{"compound": "LaSb (21-30) surface", "space_group": "P6_3/mmc, #194", "method": "r2SCAN+rVV10", "ionization potential (IP) [eV]": 3.92}
{"compound": "Be2GeSiAs4", "space_group": "Pc", "method": "HSE06", "theoretical minimum direct energy gap [eV]": 1.58, "bandgap calculated with spin–orbit coupling (SOC) [eV]": 0.96, "ρ [g cm⁻³]": 4.51, "energy above the convex hull of competing phases [meV atom⁻¹]": 13}
{"compound": "NdN", "space_group": "Fm-3m, #225", "method": "r2SCAN", "E_f [eV/atom]": -1.59, "observed": "formation enthalpy = -327 kJ/mol (rock salt)"}
{"compound": "Ti4W6O25", "space_group": "I-4, #82", "method": "r2SCAN+U", "remark": "the magnetic order is undecided", "site magnetic moment (max.) [Bohr magnetons]": 0.63, "magnetisation μ_0M [T]": 0.05, "magnitude of the spin polarization at the Fermi level [%]": 89, "min(E_non-FM) − E_FM [meV per magnetic atom]": 0.0}